Computed values

Tl2ReTcS4 (R-3), temperature: 300 by self-consistent phonons (a learned potential corrected by r2SCAN+rVV10, on DFT's structure as the potential relaxed it when warm) -> lowest static phonon frequency in the supercell at 300 K (SCPH, r2SCAN-corrected potential) 13 cm⁻¹, SCPH static frequency of the lowest cell-doubling phonon at 300 K with an r2SCAN-corrected MLIP 13 cm⁻¹, static-limit frequency of the softest q = 0 optical phonon at 300 K from SCPH with a machine-learned force field corrected to r²SCAN 14 cm⁻¹, SCPH anharmonicity parameter σ at T = 300 K with an interatomic potential corrected to the r2SCAN+rVV10 level 0.18, mean atomic volume at 300 K by SCPH with an r²SCAN-corrected machine-learned force field 23.01 Å3/atom, SCPH phonon free energy at 300 K using a machine-learned potential corrected to r2SCAN -22.6 meV per atom